Calculations on SrSn$_3$ (space group Pm$\bar{3}$m) (constrained to the SrPb$_3$ lattice) with PBEsol yield an incompressibility of 30 GPa.

With PBE, we obtain for In4PAs2Sb (space group Pm) an incompressibility of 47 GPa.

Calculations on 3R-silver aluminum oxide with PET-OMat-S (machine-learned potential) yield an incompressibility of 151 GPa.

With PET-OMat-S (machine-learned potential), we obtain for Fe$_5$NiTe$_6$ (space group P$\bar{3}$m1) an incompressibility of 35 GPa.

Calculations on Cd4SSe2Te (space group P3m1) with SevenNet-0 (machine-learned potential) yield an incompressibility of 42 GPa.

Calculations on antiperovskite Fe$_3$NiN with MACE-MPA-0 (machine-learned potential) yield an incompressibility of 207 GPa.

With PET-OMAD-S (machine-learned potential), we obtain for WNb$_3$ (space group R$\bar{3}$m) an incompressibility of 178 GPa.

With SevenNet-l3i5 (machine-learned potential), we obtain for ZnGa$_2$Se$_2$Te$_2$ (space group C2) an incompressibility of 32 GPa.

With MACE-MPA-0 (machine-learned potential), we obtain for Ta$_6$Co$_7$ (space group R$\bar{3}$m) an incompressibility of 221 GPa.

With PBE, we obtain for Sc$_2$GaN$_3$ (space group P$\bar{3}$m1) an incompressibility of 200 GPa.

Calculations on MgCdSn$_2$O$_6$ (space group R3) with PBE yield an incompressibility of 132 GPa.

Calculations on W$_2$RuIrO$_8$ (space group Cmm2) with PET-OMat-S (machine-learned potential) yield an incompressibility of 236 GPa.